Calculations on a substitutional Ir impurity at the Zr site in tetragonal ZrO2 (P42/nmc) with DD-RSH-CAM yield a d_min(Ir–O), q = +7 of 1.77 Å, an Ir displacement from the ideal lattice site, charge state +7 of 0.05 Å, a d_min(Ir–O), q = +6 of 1.78 Å, an Ir displacement from the ideal lattice site, charge state +6 of 0.07 Å, a d_min(Ir–O), q = +2 of 1.84 Å and an Ir displacement from the ideal lattice site, charge state +2 of 0.47 Å.

With DFT (r2SCAN), we obtain for a substitutional Ir impurity at the Si site in alpha-quartz SiO2 (P3221) (remark: this charge state isn't settled) a d_min(Ir–O), q = -3 of 1.90 Å and an Ir displacement from the ideal lattice site, charge state -3 of 0.82 Å.